DFT results

A surface O atom (bonded to Hf, and to Si of the adsorbate; accepting an H bond from O; level with the adsorbate-free surface's top heavy atom) beside the adsorbed product of the step O-H* + SiCl4 → O-SiCl3* + HCl on (-111)-oriented monoclinic HfO$_2$ after surface hydroxylation (2.3 × 10¹⁴ terminal and 2.3 × 10¹⁴ bridging OH groups/cm²) (coverage 0.76 per nm²) was studied in HSE06 ΔSCF on r²SCAN+rVV10 geometries (remark: its lab check passed, but had no case like this; the product may have lower forms), where its binding energy E$_b$ of the oxygen 1s level with respect to the vacuum level of the surface without adsorbates (calibrated to one measured line) equals 535.33 eV and its O 1s BE shift from the substrate signal equals 0.14 eV.
Within PBEsol ΔSCF on r²SCAN+rVV10 geometries, an O atom (in OH; bonded to H, and to Si and Ti of the surface; donating an H bond to O) of reacted H2O2 (split into OH (on Ti) and OH (on Si and Ti)) on bare TiSi$_2$ (001) substrate (C54 phase) (coverage 0.64 per nm²) (remark: its lab check passed, but had no case like this; the thin slab distorts; the surface is metastable, as it has a lower form; other products may be lower) is found to have an O 1s binding energy (referenced to the Fermi level, calibrated to one measured line) of 532.32 eV.
A surface O atom (bonded to H and Si, and to Al of the adsorbate; donating an H bond to O; 0.1 Å below the adsorbate-free surface's top heavy atom) beside the adsorbed product of the step O-H* + AlCl3 → O-AlCl2* + HCl on α-cristobalite SiO$_2$(101) with 4.9 Q³ silanols/nm² (coverage 0.61 per nm²) was studied in r²SCAN ΔSCF on r²SCAN+rVV10 geometries (remark: its lab check passed, but had no case like this; the product may have lower forms), where its binding energy E$_b$ of the oxygen 1s level with respect to the vacuum level of the surface without adsorbates (calibrated to one measured line) equals 540.21 eV, its O 1s BE shift from the substrate signal equals 2.24 eV, its initial-state component of the O 1s binding energy shift with respect to the substrate line equals 1.97 eV and its O 1s final-state shift vs. the substrate line equals 0.27 eV.
Within r²SCAN ΔSCF on r²SCAN+rVV10 geometries, an O atom (bonded to S, and to Ru of the surface; one of 2 alike) of intact adsorbed SO2 on bare Ru(0001) surface (coverage 0.99 per nm²) is found to have an O 1s binding energy (referenced to the Fermi level, calibrated to one measured line) of 530.22 eV.
Within RPBE ΔSCF on r²SCAN+rVV10 geometries, an O atom (in C4MoO4; bonded to C; O-C 1.14 Å; one of 2 alike) of reacted Mo(CO)6 (split into C4MoO4 (on Rh) and 2 × CO (on Rh)) on bare Rh(111) (coverage 1.01 per nm²) (remark: its lab check passed, but had no case like this; other products may be lower; a charge-transfer final state, so the main line may lie higher) is found to have an O 1s binding energy (referenced to the Fermi level, calibrated to one measured line) of 531.55 eV.
Within r²SCAN ΔSCF on r²SCAN+rVV10 geometries, a surface O atom (bonded to H and 2 Al, and to Ti of the adsorbate; donating 2 H bonds to O; level with the adsorbate-free surface's top heavy atom; one of 3 alike) beside intact adsorbed TiI4 on (0001)-oriented α-Al$_2$O$_3$ with its surface hydroxylated to 15.3 bridging OH per nm² (coverage 0.73 per nm²) (remark: its lab check passed, but had no case like this) is found to have a binding energy E$_b$ of the oxygen 1s level with respect to the vacuum level of the surface without adsorbates (calibrated to one measured line) of 535.96 eV, an O 1s BE shift from the substrate signal of 1.72 eV, an initial-state component of the O 1s binding energy shift with respect to the substrate line of 1.67 eV and an O 1s final-state shift vs. the substrate line of 0.05 eV.
Within PBEsol ΔSCF on r²SCAN+rVV10 geometries, a surface O atom (bonded to 3 Zn, and to Si of the adsorbate; 1.5 Å below the adsorbate-free surface's top heavy atom) beside intact adsorbed SiH2I2 on clean surface of InGaZnO$_4$ in the amorphous phase (coverage 0.86 per nm²) (remark: its lab check passed, but had no case like this; one small patch, and a learned potential made the glass; at best metastable, as a reacted form is lower) is found to have a binding energy E$_b$ of the oxygen 1s level with respect to the vacuum level of the surface without adsorbates (calibrated to one measured line) of 537.64 eV and an O 1s BE shift from the substrate signal of 1.55 eV.
Within RPBE ΔSCF on r²SCAN+rVV10 geometries, an O atom (in C4MoO4; bonded to C; O-C 1.17 Å; one of 2 alike) of reacted Mo(CO)6 (split into C4MoO4 (on Ir) and 2 × CO (on Ir)) on bare Ir(111) surface (coverage 0.98 per nm²) (remark: its lab check passed, but had no case like this; other products may be lower) is found to have an O 1s binding energy (referenced to the Fermi level, calibrated to one measured line) of 530.86 eV.
Within r²SCAN ΔSCF on r²SCAN+rVV10 geometries, an O atom (in CO; bonded to C) of reacted CoCp(CO)2 (split into C6H5CoO (on W) and CO (on W)) on bare W(110) surface (coverage 0.88 per nm²) (remark: its lab check passed, but had no case like this; other products may be lower) is found to have an O 1s binding energy (referenced to the Fermi level, calibrated to one measured line) of 531.12 eV.
Within HSE06 ΔSCF on r²SCAN+rVV10 geometries, an O atom (in C5H11O2; bonded to C, and to Si of the surface) of reacted tBuCOOH (turned into C5H11O2 (with H from the slab, on Si)) on H-terminated Si$_{0.5}$Ge$_{0.5}$(100)-(2×1) (one H per dimer atom) (coverage 0.82 per nm²) (remark: one random arrangement of the alloy; other products may be lower) is found to have a binding energy E$_b$ of the oxygen 1s level with respect to the vacuum level of the surface without adsorbates (calibrated to one measured line) of 536.20 eV.
A surface O atom (bonded to Ga, and to Si of the adsorbate; accepting 2 H bonds from O; 0.5 Å below the adsorbate-free surface's top heavy atom) beside the adsorbed product of the step O-H* + SiMe3(NMe2) → O-SiMe3* + HNMe2 on hydroxylated (010) face of beta-Ga$_2$O$_3$ bearing 5.8 terminal and 5.8 bridging OH groups per square nanometer (coverage 0.73 per nm²) was studied in PBEsol ΔSCF on r²SCAN+rVV10 geometries (remark: its lab check passed, but had no case like this; the product may have lower forms), where its binding energy E$_b$ of the oxygen 1s level with respect to the vacuum level of the surface without adsorbates (calibrated to one measured line) equals 535.77 eV and its O 1s BE shift from the substrate signal equals 0.00 eV.
Within HSE06 ΔSCF on r²SCAN+rVV10 geometries, an O atom (bonded to H and C, and to Si of the surface) of intact adsorbed MeOH on clean Si(100)-p(2×2) surface with asymmetric dimers (coverage 0.85 per nm²) is found to have a binding energy E$_b$ of the oxygen 1s level with respect to the vacuum level of the surface without adsorbates (calibrated to one measured line) of 540.04 eV.
The mean line of the regular O atoms inside the monoclinic HfO2 in a stack of m-HfO$_2$(001)/a-SiO$_2$ heterostructure was studied in PBEsol ΔSCF on HSE06 geometries (remark: one small model of the interface), where its core-level O 1s binding energy (from the valence band maximum of monoclinic HfO2, calibrated to one measured line) equals 528.53 eV.
A surface O atom (bonded to 3 Sn; 3.3 Å below the surface's top heavy atom; one of 6 alike) of hydroxylated rutile SnO2(110), with 4.7 terminal OH and 4.7 bridging OH per nm² was studied in HSE06 ΔSCF on r²SCAN+rVV10 geometries (remark: its lab check passed, but had no case like this), where its binding energy E$_b$ of the oxygen 1s level with respect to the vacuum level on a scale anchored to one measured peak equals 536.27 eV and its O 1s BE shift from the substrate signal equals 0.24 eV.